Computed values

| Compound | Symmetry | Functional | Result |
|---|---|---|---|
| PbLiNaSe2 | C2/m | r2SCAN+rVV10 | electron effective mass 0.27 electron masses |
| In6Au4K | P-6m2 | DFT (r2SCAN) | mean Bader basin volume (K) 20.3 Å³; mean Bader basin volume (Au) 26.6 Å³; mean Bader basin volume (In) 21.6 Å³ |
| Sr2BaGe4 | Immm | DFT (r2SCAN) | absorption of a small sphere in water (400 to 700 nm) 11 μm²/μm³; absorption of a small sphere in water (700 to 1350 nm) 11 μm²/μm³ |
| SrMn2Sb2 | P-3m1 | r2SCAN+rVV10 shifted to the HSE06 gap | refractive index at 589 nm (across c) 3.78; refractive index at 589 nm (along c) 3.99 |